DFT results

compound; system; functional; bond distance of the new B-C bond in the product state [Å]; bond distance of the new H-Si bond in the product state [Å]
H-covered 4H-SiC(000-1) with bilayer steps, apart from the reacting sites; "reaction BH3(g) → BH2* + H* (dissociative adsorption; BH2 goes to the C atom and H to the Si atom) at an atom of a step's edge and the lower terrace's nearest (bare Si and bare C), 2.62 nm² surface cell"; r2SCAN+rVV10; 1.54; 1.49